crystal & space group & system & functional & remark & maximum stable charge state [e] & lowest charge state that is stable [e] \\
\hline
zincblende SZn & No. 216 & rhenium-on-zinc substitution (ReZn) & HSE06 hybrid DFT & a charge may not be stable & 3 & -1 \\